Computed values

a substrate-free HfO<sub>2</sub> film with a thickness of 6 cation layers, cut parallel to the (010) plane of the polar Pca21 crystal (polar axis ∥ c, biaxial strain ε = +1.5%, uncapped) was studied in one-shot HSE06 on r2SCAN+rVV10 orbitals and geometries (remark: not checked against measurements; it may have no barrier to the lower form; only metastable), where its surface energy (mean of both faces, relative to the equally strained crystal) equals 1.85 J/m² and its energy relative to the bulk monoclinic (P21/c) phase without strain equals 611.6 meV per cation.

Boron substituting for silicon next to hydrogen in an interstitial position in α-quartz SiO<sub>2</sub> (spin-polarized, total moment 1 μB at charge state -1 and 0 μB at charge state -2) was studied in HISS (remark: one charge is never the lowest (negative U); it has rearranged away from the named sites; the pair isn't bound at some charges; such values missed their lab check), where its relaxation energy (charge -1, from the geometry of charge -2) equals 2.90 eV and its relaxation energy (charge -2, from the geometry of charge -1) equals 2.94 eV.

An O atom (neighbours Zn at 2.03 Å (which has 5 O), In at 2.04 Å (4 O), Zn at 2.04 Å (4 O), Zn at 2.15 Å (4 O); 2.38 Å from the defect) at an O vacancy holding one H (charge +1; as H on metal; the missing O was bonded to 1 In, 1 Ga and 1 Zn; nearest metals Ga at 1.8 Å, Zn at 2.1 Å, In at 2.4 Å, Zn at 3.0 Å and Ga at 3.5 Å) in amorphous InGaZnO4 was studied in HSE06 on r2SCAN geometries (remark: such values missed their lab check; a learned potential made the glass; includes a lasting rearrangement of the glass), where its quadrupole coupling C_Q of ¹⁷O equals -4.05 MHz and its field-gradient asymmetry η equals 0.48.

the surface reaction Ru(acac)(CO)<sub>2</sub>(ads) → Ru(CO)<sub>2</sub>(ads) + acac(ads) on Ru(10-15) (acac: acetylacetonate) was studied in RPBE//rev-vdW-DF2 (remark: this method puts whole depositions too far uphill), where its reaction energy (each species adsorbed separately) equals -0.64 eV.